Formula & Space group & Functional & Resistivity times mean free path along worst axis [×10⁻¹⁶ Ω m²] \\
\hline
NbVPt2 & P4/mmm & r²SCAN & 10.1 \\
NbMn$_{3}$ & R$\bar{3}$m & r²SCAN & 43.7 \\